A15 Zr3Au by PBE+D3 -> E_f -0.39 eV per atom